DFT results

- [Ba(C2H3O2)(H2O)8]⁺(aq) ⇌ [Ba(C2H3O2)(OH)(H2O)5](aq) + 2 H2O + H⁺(aq), ligand, in any protonation state: acetate: PBE0-D3(BJ)/SMD//B3LYP-D4 with 12 explicit outer waters (remark: the same calculation in ωB97M-V/SMD missed its lab check; the method's mean absolute error on like measurements is 2.2 log units) pK_a at 25 °C 12.3